DFT results

r2SCAN+rVV10 predicts that an O atom (bonded to C, and to Cu of the surface; accepting an H bond from O) of intact adsorbed acetylacetone (enol) on bare Cu(100) (coverage 0.99 per nm²) has a d_O-C of 1.32 Å, a r(O_ads–Cu_surf) of 2.00 Å, a H···A contact length of the accepted hydrogen bond (D = O) of 1.59 Å and a height h above the top non-H atom of the adsorbate-free slab of 2.0 Å. r2SCAN+rVV10 predicts that an O atom (in C12H28HfO4; bonded to C and Hf, and to Si of the surface) of reacted Hf(OiPr)4 (split into C9H21HfO3 (on O) and C3H7O (on Si)) on amorphous SiO₂ with a surface Si-CH₃ density of 4.1 nm⁻² (surface concentration Γ = 0.34 nm⁻²) (remark: one small patch, and a learned potential made the glass; other products may be lower) has a d_O-C of 1.47 Å, a d_O-Hf of 2.54 Å, a r(O_ads–Si_surf) of 1.67 Å and a height h above the top non-H atom of the adsorbate-free slab of 0.3 Å. r2SCAN+rVV10 gives an O atom (in C4H10AlO; bonded to C and Al, and to Hf of the surface) of reacted AlMe2(OiPr) (split into C4H10AlO (on Hf and O) and CH3 (on Hf)) on clean m-HfO₂(001) (surface concentration Γ = 0.95 nm⁻²) (remark: the surface is metastable, as it has a lower form; other products may be lower) a d_O-C of 1.49 Å, a d_O-Al of 1.81 Å, a r(O_ads–Hf_surf) of 2.27 Å and a height h above the top non-H atom of the adsorbate-free slab of 1.0 Å. r2SCAN+rVV10 gives an O atom (in C4H10AlO; bonded to C and Al, and to Si of the surface) of the adsorbed product of the step AlMe2(OiPr) → AlMe(OiPr)* + Me* on bare (0001) face of beta-Si₃N₄ (surface concentration Γ = 0.67 nm⁻²) (remark: the surface is metastable, as it has a lower form; the product may have lower forms) a d_O-C of 1.49 Å, a d_O-Al of 1.91 Å, a r(O_ads–Si_surf) of 1.70 Å and a height h above the top non-H atom of the adsorbate-free slab of 1.1 Å.